DFT results

## RbK3Li12Nb16O32 (P-3m1)
r2SCAN results
formation energy: -2.52 eV/atom

## Nb2 Pb1 Se1 Ta2 (Pmma, No. 51)
r2SCAN results
formation energy: -0.24 eV/atom

## B7 Ir3 N7 Pt3 Rb2 Te12 Tl1 (P3, No. 143)
r2SCAN+rVV10 results
formation energy: -0.80 eV/atom

## Cs1 Nb4 S4 Ta26 (Fmmm, No. 69)
r2SCAN results
formation energy: -0.25 eV/atom